Calculated properties

Within GGA-PBEsol, ordered Rb<sub>0.5</sub>Na<sub>0.5</sub>TaO<sub>3</sub> (space group Amm2, #38) (lattice fixed to that of KNaTa<sub>2</sub>O<sub>6</sub>) (remark: doubtful) is found to have a hole mass (harmonic mean over directions) of 1.501 m_e.